Crystal & Space group & Method & Remark & Result \\
\hline
tetragonal Ta$_3$BC$_2$ & I4/mmm, tetragonal & r2SCAN & metallic, and in good metals electrons carry most of the heat & Pugh's ratio B/G 1.43; longitudinal speed of sound 6.58 km s⁻¹; transverse wave speed c$_T$ 3.96 km s⁻¹; average speed of sound 4.38 km s⁻¹; Debye temperature θ$_D$ 579 K; glass limit of κ$_{lat}$ 1.6 W m-1 K-1 \\
monoclinic Nb$_2$NiTe$_6$ & C2/m, monoclinic & r2SCAN+rVV10 & - & enthalpy of formation -0.41 eV/atom \\
rhombohedral YScSbSe & R3m, rhombohedral & r2SCAN+rVV10 & - & magnetic moment at the Y site 0.17 μ_B; magnetic moment at the Sc site 0.08 μ_B \\
tetragonal Li$_2$RhF$_6$ (lithium hexafluororhodate(IV)) & P4$_2$/mnm, tetragonal & r2SCAN & - & Bader volume averaged over Li sites 2.9 Å3; Bader volume averaged over Rh sites 10.4 Å3; Bader volume averaged over F sites 13.3 Å3 \\
monoclinic Li$_4$BiMnO$_6$ & C2, monoclinic & HSE06 & - & size of the largest magnetic moment inside any manganese atomic sphere 3.32 μ_B \\
Zr3Ru4Al & R-3m & r2SCAN & - & reflectance at 450 nm 51 %; reflectance at 550 nm 50 %; reflectance at 633 nm 48 %; reflectance at 650 nm 48 % \\
monoclinic Hf$_5$O$_2$N$_5$ & C2/m, monoclinic & r2SCAN & - & elastic constant C$_{11}$ 493 GPa; elastic constant C$_{12}$ 134 GPa; elastic constant C$_{13}$ 163 GPa; elastic constant C$_{22}$ 569 GPa; elastic constant C$_{23}$ 124 GPa; elastic constant C$_{33}$ 410 GPa \\
Ba6Pd3O & Cmc21 & r2SCAN & - & μ$_{0M}$ 0.027 T; Fermi-level spin polarization -14 % \\